DFT results

According to HSE06, AgPt5 (Cmmm) has a density of states N(E) averaged over approximately EF ± 0.2 eV of 0.679 states/eV per atom.
At the HSE06 level, In3Rh7 (C2/m) shows a density of states N(E) averaged over approximately EF ± 0.2 eV of 0.619 states/eV per atom.